First-principles data

1. BiClMnS2(010) surface in Pnma, 5.7 Å thin film: HSE06 (remark: not the ground state) largest spin moment on one atom 4.524 μB
2. Ag2BaInMg in I-4m2: HSE06 calculated band gap 0.00 eV
3. Zr2PtGa2 in P4/mbm, neutral Pt vacancy, 30-atom cell, from the pure elements: PET-OMAD-S (machine-learned potential) formation energy 3.25 eV
4. CuPd6Pt in P4/mmm, Ag_{Cu}, on 1 of 4 sublattice sites: PBEsol density of states within about 0.4 eV of the Fermi level 1.466 states/eV per atom
5. Lu3ScC3 in Cc: r2SCAN+SOC (remark: doubtful: it includes the strain energy of another functional's geometry) formation energy -0.59 eV/atom
6. CoFeGaNb in F-43m: WC net magnetic moment 0.25 μB/atom
7. IrLaRhSb2 in P4/nmm, neutral V_{Sb} (4-fold site), 30-atom host supercell, chemical potentials taken from the elemental phases: PET-OMat-S (machine-learned potential) formation energy 2.01 eV
8. As3Ga6N2P in P1, C_{N} (site 2 of 2), on 1 of 4 sublattice sites: HSE06 density of states within about 0.4 eV of the Fermi level 0.099 states/eV per atom
9. PtTa(110) surface in Cmcm, 5.4 Å thin film: r²SCAN surface energy 2.06 J/m2
10. CuF6LiSr in P312, neutral V_{F}, 27-atom host supercell, chemical potentials taken from the elemental phases: SevenNet-l3i5+D3(BJ) (machine-learned potential) formation energy 1.75 eV
11. BiF5Ni in C2/c, Si_{Bi}, on 1 of 4 sublattice sites: r²SCAN (remark: not the ground state) substitution energy -0.14 eV
12. Hf2NbO8Sc in C2, N_{O} (4-fold site), on 1 of 16 sublattice sites: r2SCAN+rVV10 (remark: doubtful: it includes the strain energy of another functional's geometry) substitution energy 5.34 eV
13. Pt2Ta in Immm, neutral H_{i}, 27-atom host supercell, Ta-rich regime: r2SCAN+SOC formation energy 0.68 eV
14. Ag2AuF6Ga(010) surface in C2/m, 8.5 Å thin film: HISS electron affinity 4.01 eV
15. Mn2Pt9Pd in P4/mmm: r²SCAN lattice constant a 3.915 Å, lattice constant c 11.77 Å
16. CrRu2(001) surface in C2/m, 6.0 Å thin film: PBEsol surface energy 3.46 J/m2